Calculated properties

r2SCAN meta-GGA run on ZrTi₂O₂(010) surface (Cmmm, no. 65) finished: WF = 3.85 eV
r2SCAN+rVV10 run on RhVTe₂(001) surface (P2₁/m, no. 11) finished: WF = 4.83 eV